{"formula": "Ba2CaHfH2O4", "sg": "#127", "xc": "r2SCAN", "net magnetization [μB per atom]": 0.00}
{"formula": "Rh2W3O12", "sg": "#35", "xc": "r2SCAN", "net magnetization [μB per atom]": 0.00}
{"formula": "Th3GeO8", "sg": "I-42m", "xc": "HSE06", "net magnetization [μB per atom]": 0.00}
{"formula": "Ag2CdSiSe2S2", "sg": "#5", "xc": "r2SCAN", "net magnetization [μB per atom]": 0.00}